Simulation summary

At the PBEsol level, Ni on the Co site (site 1 of 6) in Ru3IrCo3 (P3m1) (5.56% Ni) shows a lattice constant a of 2.641 Å, a lattice constant c of 28.65 Å, a mean distance from the doped site to its 12 nearest neighbours of 2.589 Å and a change in volume per atom of 0.101 %. At the r2SCAN level, Co2AlSi2 (C2/m) shows a lattice constant a of 6.740 Å, a lattice constant b of 3.891 Å, a lattice constant c of 4.585 Å, a density of 5.552 g/cm³, a mean distance to the nearest neighbour of 2.271 Å and a mean distance from Si to its 11 nearest neighbours of 2.545 Å. According to HSE06, Li3PSe4 (I-42m) has a lattice constant a of 5.898 Å, a lattice constant c of 10.56 Å, a density of 3.325 g/cm³, a mean distance to the nearest neighbour of 2.342 Å and a mean distance from Li to its 4 nearest neighbours of 2.569 Å. As measured, UCu4Al8 (I4/mmm) has a = 8.763, c = 5.104 Å (CeMn4Al8 type). According to PBEsol, UCu4Al8 (I4/mmm) has a lattice constant a of 8.743 Å and a lattice constant c of 5.062 Å. At the r2SCAN level, Cu on the Au site in SrAu3Ag2 (P6/mmm) (1 in 18) shows a lattice constant a of 5.657 Å, a lattice constant c of 4.589 Å, a mean distance from the doped site to its 8 nearest neighbours of 2.703 Å and a change in volume per atom of -0.869 %. According to r2SCAN, Mg10LaPd2 (P-1) has a lattice constant a of 5.726 Å, a lattice constant b of 7.431 Å and a lattice constant c of 7.797 Å. According to r2SCAN, Sn substituting for Si in ZrSiP2 (Pm) (14.3% Sn) has a lattice constant a of 3.722 Å, a lattice constant b of 3.682 Å, a lattice constant c of 5.385 Å, a mean distance from the doped site to its 3 nearest neighbours of 2.512 Å and a change in volume per atom of 2.122 %. At the r2SCAN level, Mn on the Ru site (site 4 of 4) in Ru7Rh (P-6m2) (14.3% Mn) shows a lattice constant a of 2.689 Å, a lattice constant c of 16.91 Å, a mean distance from the doped site to its 12 nearest neighbours of 2.606 Å and a change in volume per atom of -2.525 %. According to r2SCAN, Pt substituting for Cu in B2 PdCu (Pm-3m) (1 in 16) has a lattice constant a of 2.991 Å, a mean distance from the doped site to its 8 nearest neighbours of 2.650 Å and a change in volume per atom of 1.144 %. According to PBEsol, Nb2Mn3Al (P63/mmc) has a lattice constant a of 4.817 Å, a lattice constant c of 7.967 Å, a density of 7.833 g/cm³, a mean distance to the nearest neighbour of 2.499 Å and a shortest distance between two atoms of 2.294 Å. At the r2SCAN level, Co on the Pd site in delta-Pd2Al3 (P-3m1) (1 in 18) shows a lattice constant a of 4.203 Å, a lattice constant c of 5.149 Å, a mean distance from the doped site to its 11 nearest neighbours of 2.602 Å and a change in volume per atom of -0.930 %. At the r2SCAN level, MgPbSSe (P2/m) shows a lattice constant a of 6.957 Å, a lattice constant b of 4.018 Å and a lattice constant c of 7.122 Å.